{"compound": "CsKMoBr6", "space_group": "F-43m, cubic", "method": "GGA-PBEsol", "lowest optical-branch frequency at the BZ center (negative for an imaginary mode) [cm^-1]": 19.07}
{"compound": "BaSiF6", "space_group": "R-3", "method": "GGA-PBEsol", "remark": "doubtful", "harmonic average of the effective mass of holes over crystal directions [m₀]": 3.700}
{"compound": "Ir4Cu5Al3", "space_group": "P3m1, trigonal", "method": "GGA-PBEsol", "volume [Å³ per atom]": 13.1}
{"compound": "SiO2", "space_group": "P6222, hexagonal", "method": "MACE-MPA-0+D3(BJ) (machine-learned potential)", "total energy with respect to the I41/amd structure [meV atom⁻¹]": -46.13}
{"compound": "Au8Ag3", "space_group": "C2/m, monoclinic", "method": "GGA-PBEsol", "elastic Debye temperature θ_D [K]": 177.9}
{"compound": "Pd3TeSSe4", "space_group": "P3m1, trigonal", "method": "PET-MAD-S 1.6 (machine-learned potential)", "remark": "doubtful: it includes the strain energy of another functional's geometry", "formation energy per atom [eV atom⁻¹]": -0.29}
{"compound": "CdGe2", "space_group": "R-3m", "method": "HSE", "density of states within about 0.2 eV of the Fermi energy [states/eV per atom]": 0.254, "mean Fermi speed [10⁵ m/s]": 11.97}
{"compound": "Nb2NiBi", "space_group": "P21/m", "system": "+0.5% biaxial strain in the (010) plane", "method": "AM05", "density of states within about 0.2 eV of the Fermi energy [states/eV per atom]": 0.847}
{"compound": "W2Ru7Ir", "space_group": "P3m1, trigonal", "method": "GGA-PBEsol", "formation energy per atom [eV atom⁻¹]": 0.01}
{"compound": "W3MoO12", "space_group": "I4mm", "method": "GGA-PBEsol", "remark": "doubtful", "k at 589 nm": 0.593}
{"compound": "Sn4PbTe5", "space_group": "I4/m, tetragonal", "method": "HSE", "remark": "doubtful: it includes the strain energy of another functional's geometry", "formation energy per atom [eV atom⁻¹]": -0.30}
{"compound": "TiRh4Zn2Ge", "space_group": "I4mm, tetragonal", "method": "HSE", "remark": "doubtful: it includes the strain energy of another functional's geometry", "total energy with respect to the P4/mmm configuration with 100% unlike-atom pairs [meV atom⁻¹]": -13.79}